{"formula": "monoclinic HgMoO4 (mercuric molybdate)", "sg": "C2/c", "xc": "r²SCAN", "formation enthalpy [eV/atom]": -1.58}
{"formula": "ZnZrNb2O8", "sg": "P2", "xc": "HSE", "average volume per atom [Å³/atom]": 11.6}
{"formula": "triclinic MgV5O12", "sg": "P1", "xc": "Boltzmann equation in r2SCAN+U", "remark": "without scattering by spins", "κ_L,max/κ_L,min (r2SCAN+U, 300 K)": 1.51, "lattice thermal conductivity along the least conductive direction at 300 K (r2SCAN+U) [W m⁻¹ K⁻¹]": 1.83, "orientation-averaged phonon thermal conductivity at T = 300 K from r²SCAN+U Boltzmann transport calculations [W m⁻¹ K⁻¹]": 2.20}
{"formula": "orthorhombic Cu2ZnSnSe2S2", "sg": "Fmm2", "xc": "r²SCAN", "formation enthalpy [eV/atom]": -0.52}
{"formula": "half-Heusler TaRuSb", "xc": "r²SCAN", "bulk modulus B_0 [GPa]": 192}
{"formula": "triclinic Ca4RhIn", "sg": "P-1", "case": "spin-orbit: if heavy", "xc": "r2SCAN with the coupling to phonons", "electronic heat capacity coefficient calculated with r2SCAN, after any correction for spin-orbit interaction [mJ/(mol K²)]": 6.77}
{"formula": "tetragonal GeSi3", "sg": "I-42d", "xc": "r²SCAN", "formation enthalpy [eV/atom]": 0.01}
{"formula": "trigonal Ge2SiAs3", "sg": "P-3m1", "xc": "r2SCAN+rVV10", "formation enthalpy [eV/atom]": 0.13}
{"formula": "EuRhIn2", "sg": "Cmcm", "xc": "r²SCAN", "calculated E_gap [eV]": 0.00}
{"formula": "trigonal Y2ScN3", "sg": "P-3m1", "xc": "strained cells' stresses (r2SCAN)", "longitudinal modulus M passed to AMSET [GPa]": 359}
{"formula": "tetragonal Sc3TaRu4", "sg": "I4/mmm", "xc": "r²SCAN", "net magnetization [μB per atom]": 0.00}
{"formula": "tetragonal CuMg2InS4", "sg": "I-42m", "xc": "HSE06+D3", "net magnetization [μB per atom]": 0.00}